Computed values

Within r²SCAN, the (120) surface of MgBeS2 in Pna21 is found to have a surface energy σ of 0.6 J/m².

the CoTe3 (103) surface in Pnnm (treated as non-magnetic) was studied in r2SCAN+rVV10, where its surface energy σ equals 0.5 J/m².

Within r2SCAN+rVV10, the SnONH (010) surface in Pnma is found to have a surface energy σ of 1.3 J/m².

the AgGaAlP5 (100) surface in I-4 was studied in r²SCAN, where its surface energy σ equals 1.2 J/m².

Within r2SCAN+rVV10, the Cs3RbTe3S3 (-111) surface in P1 is found to have a surface energy σ of 0.3 J/m².

Within r²SCAN, the (13-1) surface of Ca3Mg5Zn10 in Cc is found to have a surface energy σ of 1.0 J/m².

Within r²SCAN, the Be10O7N2 (11-20) surface in P3m1 is found to have a surface energy σ of 1.6 J/m².

Within r²SCAN, the 15R-ZnS (11-23) surface in R3m is found to have a surface energy σ of 0.7 J/m².

the ordered Zr0.25Ti0.75 (211) surface in Pmmn was studied in r²SCAN, where its surface energy σ equals 2.0 J/m².

The (20-3) surface of PdSiSe3 in C2/m was studied in r2SCAN+rVV10, where its surface energy σ equals 0.2 J/m².

Within r²SCAN, the ScHfN2 (110) surface in P4/nmm is found to have a surface energy σ of 1.6 J/m².

Within r²SCAN, the (211) surface of Ca4MgNi3H12 in Im-3m (no spin) is found to have a surface energy σ of 0.6 J/m².